Calculated properties

calcite calcium carbonate in R-3c; r²SCAN+rVV10; hole effective mass (harmonic mean over directions): 2.614 m_0
AgAl5 in C2/m, (100) surface, 21.0 Å film; DFT-r2SCAN; surface formation energy: 0.93 J/m2
CNNb2 in P-3m1, (10-10) surface plane, thickness t = 10.4 Å; DFT-PBEsol; average nearest-neighbor distance: 2.155 Å; slab thickness between the outermost nuclei: 9.056 Å; shortest interatomic contact: 2.106 Å
yttrium scandium nitride YScN2 in P4/nmm, (100) surface plane, thickness t = 5.0 Å; DFT-r2SCAN; workfunction: 2.97 eV
ordered Ge0.25Si0.75 in Imm2, (010) surface plane, 6.4 Å layer with hydrogen surface passivation; HSE06@PBE; calculated minimum direct band gap: 1.742 eV
ordered AlP0.5As0.5 in R3m; DFT-HSE06; calculated minimum direct band gap: 2.940 eV
MoSeTe in P-3m1, sheet, 2 layers; HSE06@PBE; electron affinity: 3.22 eV
C2HfN3Zr4 in Cm; DFT-r2SCAN; electronic density of states near the Fermi level (within about 0.4 eV): 0.237 states/eV per atom